{"compound": "CrCs2F6Tl", "space_group": "#225", "method": "HSEsol", "Voigt–Reuss–Hill shear modulus [GPa]": 15.04, "E_Hill [GPa]": 40.25, "C11 [GPa]": 76.60, "C12 [GPa]": 23.67, "C44 [GPa]": 10.11, "maximum spin magnetic moment on a single atom [μB]": 2.566}